Simulation summary

HSE06 hybrid DFT predicts that interstitial H in a stack of monoclinic HfO2(001) between TaC(001) electrodes (9.1 Å from the electrode's outer plane at interface 1, in the monoclinic HfO2, 7.5×10¹³ per cm²) (remark: one site in one model) has a defect charge state q at the Fermi level of the electrode of -1 e, a number of electrons transferred from the defect to the electrode (Bader) of -0.36, a d(H–Hf), shortest bond of the H atom of 1.95 Å and a Bader charge on H of -0.53 e.